clean C54-TiSi2(001), reaction Ru(chd)(CO)3 → Ru(CO)3* + chd* (with further changes of bonds; Ru(chd)(CO)3 = tricarbonyl(1,3-cyclohexadiene)ruthenium), A = 1.57 nm² per cell; r2SCAN+rVV10 (remark: this method missed its lab check on barriers; a lower path may exist; includes a rearrangement of the surface; other bonds change too; the adsorbed molecule has a nearly broken bond; the slab has a lower form); energy barrier with respect to the adsorbed state 0.73 eV